{"formula": "Zr3CBi", "sg": "Cmcm", "xc": "r2SCAN+rVV10", "compression modulus [GPa]": 130}